Computed values

trigonal IrRu2Sc3 in P-3m1
functional: PET-OMat-S (machine-learned potential)
mean atomic volume: 16.6 Å³/atom

(0001)-oriented rhombohedral Mo5Ta2 surface in R-3m, 6.4 Å thick film
functional: r²SCAN+SOC
remark: doubtful: it includes the strain energy of another functional's geometry
γ_surf: 3.22 J/m²

monoclinic Co4Hf3Ge2Si2 in C2/m, vanadium at the Hf position (6-fold site), sublattice concentration 1/9
functional: HSE06
density of states N(E) averaged over approximately E_F ± 0.4 eV: 0.359 states/eV per atom

orthorhombic Cu2LaSb2 in Cmme, Bi at the Sb position (4-fold site), sublattice concentration 1/12
functional: BEEF-vdW
remark: doubtful: it includes the strain energy of another functional's geometry
ΔE_sub: 0.46 eV

(11-20)-oriented rhombohedral Sr2AsI surface in R-3m, 13.7 Å thick film
functional: HSE06
ionization potential (IP): 3.85 eV

cubic MgBa3O in Pm-3m, neutral O vacancy, 40-atom host supercell, chemical potentials taken from the elemental phases
functional: HSE06
remark: doubtful: it includes the strain energy of another functional's geometry
ΔE_f: 5.99 eV

orthorhombic FeSi2, Hf at the Fe position (site 2 of 2), sublattice concentration 1/16
functional: HSE06
ΔE_sub: 2.87 eV

hexagonal MoW2SnS8 in P-6m2, Ta at the Mo position, sublattice concentration 1/4
functional: r²SCAN+D3(BJ)
cell length a: 3.282 angstrom
c-axis length: 24.50 angstrom
average of the 6 shortest interatomic distances from the doping site: 2.449 angstrom
relative change in mean atomic volume: 0.162 %